Calculated properties

crystal  space group  case  method  result
Ga3Al5PAs7  R3m, rhombohedral  under 4.5 GPa pressure  HSE  lattice constant a 3.925 Å; lattice constant c 76.89 Å; density 4.367 g/cm³; mean distance to the nearest neighbour 2.396 Å; shortest distance from Ga to its first shell of neighbours 2.336 Å; longest distance from Ga to its first shell of neighbours 2.416 Å
Pd3Mg  I4/mmm, tetragonal  -  TM  theoretical band gap 0.00 eV